DFT results

tetragonal LiBaN in P4_2/mmc | r2SCAN meta-GGA | compression modulus: 48 GPa
triclinic FeSi15H14 in P1 | r2SCAN meta-GGA | compression modulus: 25 GPa